r2SCAN+rVV10 gives a surface Al atom (bonded to 3 N, and to Cl of the adsorbate; level with the adsorbate-free surface's top heavy atom) beside reacted AlMe2Cl (split into CH3AlCl (on Al and N) and CH3 (on Al)) on pristine AlN (101̄0) facet (θ = 1.08 nm⁻²) (remark: other products may be lower) an Al-N bond length (min) of 1.78 Å, a longest Al–N bond of 1.89 Å and a surface–adsorbate Al–Cl bond length of 2.37 Å.